DFT results

O₄ScTa (space group C2/c, No. 15) by DFT-PBEsol => volume 10.9 A^3/atom
V₂W (space group I4/mmm, No. 139), constrained to the Nb₂W lattice by HISS => calculated bandgap 0.00 eV
In₂Mg₃ (space group P3̄m1, No. 164) by DFT-r2SCAN => formation energy per atom -0.02 eV/atom
Al₄As₄GaSb (space group Imm2, No. 44) by DFT-r2SCAN => lowest optical-branch frequency at the BZ center (negative for an imaginary mode) 60.80 cm⁻¹, mean phonon thermal conductivity κph at a temperature of 300 K 35.67 W m-1 K-1, isotopically pure lattice thermal conductivity κ_pure at 300 K, averaged over x, y and z 36.22 W m-1 K-1
Bi₂Ni (space group C2/m, No. 12) by DFT-HSE06 => lowest optical-branch frequency at the BZ center (negative for an imaginary mode) 54.91 cm⁻¹
CdHg2ZnTe4 (space group P-4m2), -1% biaxial strain in the (110) plane by Stillinger-Weber (force field) => E_strained − E_unstrained 1.116 meV atom⁻¹, direction-averaged in-plane stress σip (positive for tension) -0.556 GPa
BaSrBi10 (space group C2/m) by vdW-DF-cx => electronic density of states near the Fermi level (within about 0.4 eV) 0.521 states/eV per atom
N₂S₂Ti₃Zr (space group P3m1, No. 156) by optB88-vdW => volume 13.0 A^3/atom
Eu₂O₂Se (space group P3̄m1, No. 164), uniaxial strain ε = -3% along [112̄0] by DFT-PBEsol => net magnetic moment μ 2.40 Bohr magnetons per atom
Au₂MoPt₂ (space group P3̄m1, No. 164) by EAM (force field) => elastic stiffness coefficient c44 25.36 GPa, Poisson's ratio (Hill) 0.418, vL (polycrystal) 3.528 km s⁻¹, shear sound speed (polycrystalline) 1.327 km s⁻¹, Debye temperature derived from elastic moduli 177.9 K
B₃GaP₃Sb (space group Cm, No. 8) by DFT-HSE06 => volume 15.1 A^3/atom
Zn3CdGa2P2N8 (space group P1) by PET-MAD-S 1.6 (machine-learned potential) => bulk elastic modulus 181 GPa